Within GGA-PBE, Au4Ag5Sn3 (P3m1) (on the lattice of Ni4Ag5Sn3) is found to have a density of states within about 0.4 eV of the Fermi energy of 0.207 states/eV per atom.

Within GGA-PBEsol, FeGe2 (Fmmm) (+2% biaxial strain in the (001) plane) is found to have a density of states within about 0.4 eV of the Fermi energy of 0.446 states/eV per atom, a maximum local spin moment of 1.370 μ_B, a strain-induced change in total energy of 10.44 meV atom⁻¹ and an average in-plane normal stress (+ tensile, − compressive) of 5.933 GPa. In experiments on unstrained FeGe2 (I4/mcm), the ordered moment is 1 μB (for Fe, 4.2 K, approximate).

Si6C5Ge (Cm) (-0.8% uniaxial strain along [001]) was studied in GGA-PBEsol, where its density of states within about 0.4 eV of the Fermi energy equals 0.083 states/eV per atom, its strain-induced change in total energy equals 0.759 meV atom⁻¹ and its uniaxial tensile stress (negative in compression) equals -2.601 GPa.

VO2 (I4/mmm) (-1% biaxial strain in the (100) plane) was studied in r²SCAN, where its density of states within about 0.4 eV of the Fermi energy equals 0.314 states/eV per atom, its spin polarization ratio near the Fermi energy equals 97.49 %, its maximum local spin moment equals 1.047 μ_B, its strain-induced change in total energy equals 0.464 meV atom⁻¹ and its average in-plane normal stress (+ tensile, − compressive) equals -0.298 GPa.

Within optB88-vdW, ordered W0.5Mo0.5N (Cc) (+1.5% biaxial strain in the (010) plane) is found to have a density of states within about 0.4 eV of the Fermi energy of 0.361 states/eV per atom.

Within r²SCAN, GeBiSbTe4 (C2/m) (remark: doubtful: the average over energy may be far from the value at the Fermi level itself, and can even change the other way) is found to have a density of states within about 0.4 eV of the Fermi energy of 0.411 states/eV per atom.

WCoGe (P-62m) (spins alternating (0001) planes) was studied in LDA (VWN), where its density of states within about 0.4 eV of the Fermi energy equals 1.142 states/eV per atom and its maximum local spin moment equals 0.000 μ_B.

Within GGA-PBE, Nb4CN3 (Pmm2) is found to have a density of states within about 0.4 eV of the Fermi energy of 0.322 states/eV per atom.

Ta3TiSi8 (C222) (-1.2% uniaxial strain along [010]) was studied in LAK, where its density of states within about 0.4 eV of the Fermi energy equals 0.264 states/eV per atom, its strain-induced change in total energy equals 2.097 meV atom⁻¹ and its uniaxial tensile stress (negative in compression) equals -3.903 GPa.

Within r²SCAN, AuCuSn2 (R3) (+2% biaxial strain in the (0001) plane) is found to have a density of states within about 0.4 eV of the Fermi energy of 0.350 states/eV per atom, a strain-induced change in total energy of 7.899 meV atom⁻¹ and an average in-plane normal stress (+ tensile, − compressive) of 3.159 GPa.

Within GGA-PBE, CoCdO3 (Pnma) is found to have a density of states within about 0.4 eV of the Fermi energy of 0.716 states/eV per atom, a maximum local spin moment of 0.956 μ_B and an E − E(C2/c) of 84.88 meV atom⁻¹.

Within GGA-PBEsol, PbHf3Se8 (Cmmm) is found to have a density of states within about 0.4 eV of the Fermi energy of 0.428 states/eV per atom.

Within GGA-PBEsol, CuAlCr4S8 (F-43m) (remark: doubtful) is found to have a density of states within about 0.4 eV of the Fermi energy of 0.134 states/eV per atom and a spin polarization ratio near the Fermi energy of 28.30 %.

Within PBE+D3(BJ), In3Li5O4 (C2/m) is found to have a density of states within about 0.4 eV of the Fermi energy of 0.185 states/eV per atom.

Within rVV10, InLiS (Pma2) is found to have a density of states within about 0.4 eV of the Fermi energy of 0.242 states/eV per atom.

Within GGA-PBEsol, Cu3S2Se (P-6m2) (+2.4% uniaxial strain along [0001]) is found to have a density of states within about 0.4 eV of the Fermi energy of 0.302 states/eV per atom and a strain-induced change in total energy of 3.728 meV atom⁻¹.